Calculated properties

1. TiNiSi2 [Pmn2_1, orthorhombic], (100) surface, 5.7 Å thick film: r2SCAN work function Φ 4.47 eV
2. Ti2PtNiSi2 [P2_1/m, monoclinic], (010) surface, 5.6 Å thick film: PBEsol work function Φ 4.59 eV
3. anhydrite (CaSO4), (100) surface, 10.5 Å thick film: PBEsol computed band gap 5.69 eV
4. CrReO4 [P-43m, cubic], nitrogen atom occupying an oxygen lattice site (N_O), doped with 3.12% nitrogen: r²SCAN+rVV10 net spin magnetic moment per cell 39 Bohr magnetons, largest on-site spin moment 3.214 Bohr magnetons